First-principles data

crystal	space group	case	functional	average nearest-neighbor distance [Å]	Mo-site bond length averaged over the 6 nearest neighbours [Å]
trigonal MoS3SeSn	P3m1, no. 156	lattice fixed to that of VSnS3Se	PBE+D3(BJ)	2.515	2.517